Crystal, Symmetry, System, Method, Remark, Result
LaCu2GeSi, I4mm, -, PBEsol, without LO-TO splitting, highest phonon wavenumber at q = 0 (without LO–TO splitting) 324 cm^-1
CuGa3P2Te2, P-4m2, -, PBEsol+D3(BJ), doubtful: it includes the strain energy of another functional's geometry, enthalpy of formation -0.22 eV atom⁻¹
La2CuGeAl6, P4mm, -, r2SCAN, -, theoretical density 4.741 g/cm³; mean nearest-neighbour distance 2.682 Å; cell length a 4.270 Å; lattice parameter c 11.06 Å; mean distance between the germanium site and the 5 closest atoms 2.649 Å
CuCaSrBa₂, P4/mmm, on the lattice of Ba2SrCaAg, HSE06, -, average DOS within approximately ±0.2 eV of the Fermi level 0.971 states/eV per atom
LiSi₂Sb₃, Imm2, -, SevenNet-l3i5 (machine-learned potential), -, frequency of the lowest Γ-point optical mode (negative values denote imaginary frequencies) 43.42 cm^-1
MgHf4InN2, P-6m2, on the lattice of MgTi4InN2, r2SCAN, -, electron-phonon resistivity at 300 K 36.8 micro-ohm cm
Zn₄CdSe₂Te₃, R3m, -, HSE06, -, frequency of the lowest Γ-point optical mode (negative values denote imaginary frequencies) 27.43 cm^-1
BaCaPBr, R-3m, -, HSE06, -, calculated E_g^dir 2.891 eV
Nb2CoSi2, Immm, -, PBEsol, -, average DOS within approximately ±0.2 eV of the Fermi level 0.627 states/eV per atom; Voigt–Reuss–Hill shear modulus 137.1 GPa; E_Hill 341.0 GPa; unscreened plasma energy averaged over polarisation directions 3.565 eV; ρ_0λ averaged over transport directions 13.49 10⁻¹⁶ Ω m²; Poisson's ratio (Hill) 0.244
Sn₂Mn₂Y, I4/mmm, -, PBEsol, not the ground state; without LO-TO splitting, highest phonon wavenumber at q = 0 (without LO–TO splitting) 247 cm^-1
Al₂In₄PN₅, P3m1, -, HSE06, -, calculated band-gap energy 0.00 eV
Cd5In2S8, I-4m2, -, r2SCAN+D3(BJ)-ATM, -, reciprocal of the direction-averaged inverse hole effective mass 0.537 m_0
Ti4CuGa, I422, -, PET-OMat-S (machine-learned potential), -, elastic constant C44 40.67 GPa; Poisson's ratio (Hill) 0.381; polycrystalline longitudinal sound velocity 5.094 km s⁻¹; v_t (polycrystal) 2.232 km s⁻¹; θ_D from the mean sound velocity 296.5 K
Ag2Ga2SSe3, R3m, -, rVV10, -, calculated band-gap energy 0.00 eV
In₂AgAsS₂, I4̄m2, -, GW (G0W0 from HSE06), -, calculated band-gap energy 0.93 eV
Ca3GaO, Pm-3m, +1.6% biaxial strain in the (001) plane, MACE-MPA-0 (machine-learned potential), -, frequency of the lowest Γ-point optical mode (negative values denote imaginary frequencies) 90.19 cm^-1